ωB97M-V//ωB97X-D3(BJ) gives the Zn(NH2) + F⁺ dissociation channel of isolated ZnF(NH2)⁺ (remark: not checked against measurements) a D(0 K) of 13.22 eV.
ωB97M-V//ωB97X-D3(BJ) gives the gas-phase dissociation InMe3(NMe3)⁻ (in loosely held pieces) → InMe3⁻ + NMe3 (remark: not checked against measurements; the ion is at best metastable; a dipole-bound anion wouldn't show in this basis) a D(0 K) of 0.16 eV.
ωB97M-V//ωB97X-D3(BJ) gives anion dissociation (POF⁻ → PF + O⁻, gas phase) (remark: not checked against measurements) a D(0 K) of 6.36 eV.
ωB97M-V//ωB97X-D3(BJ) predicts that the gas-phase dissociation RhCp(CO)(py)⁻ → RhCp(CO)⁻ + pyridine (py: pyridine) (remark: not checked against measurements) has a D(0 K) of 0.39 eV.
ωB97M-V//ωB97X-D3(BJ) gives anion dissociation (TeCl(NH2)⁻ → Te(NH2) + Cl⁻, gas phase) (remark: not checked against measurements) a D(0 K) of 0.65 eV.
ωB97M-V//ωB97X-D3(BJ) predicts that the gas-phase dissociation RhMe3⁺ → RhMe2 + CH3⁺ (remark: not checked against measurements) has a D(0 K) of 4.21 eV.
ωB97M-V//ωB97X-D3(BJ) gives the gas-phase dissociation Hf(OMe)3⁻ → Hf(OMe)2⁻ + OCH3 (remark: not checked against measurements) a D(0 K) of 4.95 eV.
ωB97M-V//ωB97X-D3(BJ) gives bond cleavage in gaseous MoSCl⁻ yielding MoCl⁻ and a neutral S atom (remark: not checked against measurements; a ground state's spin is unsure) a D(0 K) of 5.17 eV.
ωB97M-V//ωB97X-D3(BJ) predicts that the gas-phase dissociation Mo(NtBu)F⁺ → MoF⁺ + NtBu (remark: not checked against measurements) has a D(0 K) of 5.07 eV.
ωB97M-V//ωB97X-D3(BJ) gives the gas-phase dissociation Sc(vinyl)Cl2⁺ (rearranged) → ScCl2 + C2H3⁺ (remark: not checked against measurements; unsure, as CCSD(T) disagrees) a D(0 K) of 2.86 eV.
ωB97M-V//ωB97X-D3(BJ) gives the gas-phase dissociation GeMeI2⁻ → GeMeI + I⁻ (remark: not checked against measurements) a D(0 K) of 1.55 eV.
ωB97M-V//ωB97X-D3(BJ) predicts that the gas-phase dissociation ZrCpBr3⁻ → ZrBr3⁻ + Cp (remark: not checked against measurements; a ground state's spin is unsure) has a D(0 K) of 4.14 eV.
ωB97M-V//ωB97X-D3(BJ) predicts that the gas-phase dissociation Zr(MeCp)⁻ → Zr⁻ + MeCp (remark: not checked against measurements; spin-contaminated; an atom's spin-orbit lowering may be too small) has a D(0 K) of 4.24 eV.
ωB97M-V//ωB97X-D3(BJ) gives the gas-phase dissociation MoCp2H⁻ → MoCp2⁻ + H (remark: not checked against measurements) a D(0 K) of 2.75 eV.
ωB97M-V//ωB97X-D3(BJ) gives the gas-phase dissociation Hf(OMe)2⁺ → Hf(OMe) + OCH3⁺ (rearranged) (remark: not checked against measurements) a D(0 K) of 5.98 eV.
ωB97M-V//ωB97X-D3(BJ) predicts that the gas-phase dissociation Al(O2CH)3⁺ (rearranged) → Al(O2CH)2 + O2CH⁺ (rearranged) (remark: not checked against measurements) has a D(0 K) of 3.25 eV.
ωB97M-V//ωB97X-D3(BJ) predicts that the gas-phase reaction W(CO)3(NH3)⁻ → W(CO)2(NH3)⁻ + CO (remark: not checked against measurements) has a D(0 K) of 2.89 eV.
ωB97M-V//ωB97X-D3(BJ) gives the gas-phase dissociation GaMe(NH3)⁺ → Ga(NH3) + CH3⁺ (remark: not checked against measurements) a D(0 K) of 5.70 eV.
ωB97M-V//ωB97X-D3(BJ) gives the Co + I⁻ dissociation channel of gas-phase CoI⁻ (remark: not checked against measurements; a ground state's spin is unsure) a D(0 K) of 1.45 eV.
ωB97M-V//ωB97X-D3(BJ) gives the gas-phase dissociation BiH⁻ → Bi⁻ + H (remark: not checked against measurements) a D(0 K) of 2.37 eV.
ωB97M-V//ωB97X-D3(BJ) predicts that the dissociation of gaseous AlH(NCO)⁻ into AlH and NCO⁻ (remark: not checked against measurements) has a D(0 K) of 1.85 eV.
ωB97M-V//ωB97X-D3(BJ) predicts that the gas-phase dissociation TeO2Br2⁺ → TeOBr2 + O⁺ (remark: not checked against measurements) has a D(0 K) of 5.09 eV.
ωB97M-V//ωB97X-D3(BJ) gives the gas-phase dissociation PCl2(OtBu)⁻ → PCl2⁻ + OtBu (remark: not checked against measurements) a D(0 K) of 3.01 eV.
ωB97M-V//ωB97X-D3(BJ) gives the gas-phase dissociation MgH(vinyl)⁻ → Mg(vinyl)⁻ + H (remark: not checked against measurements) a D(0 K) of 2.13 eV.